amorphous SiOCN with 11 at.% H (Si₄₀O₄₀N₁₈C₁₀H₁₄ model), reaction Si-N + H2S → Si-SH + H-N of one molecule with one Si-N bond, at one 1.74 Å bond picked for a low transition state, with the attacked Si bonded to 1 O, 1 N and 2 C, and the leaving N to 1 H and 2 Si at angles of 113° and 121° to the bond, at the transition state by r2SCAN+rVV10 (remark: the glass is a bond-switching model; the attacked bond doesn't fully break) => distance from the attacked Si to the leaving N 1.85 Å, distance from the attacked Si to the molecule's S 2.93 Å, distance from the molecule's S to the transferred H 1.87 Å, distance from the leaving N to the transferred H 1.15 Å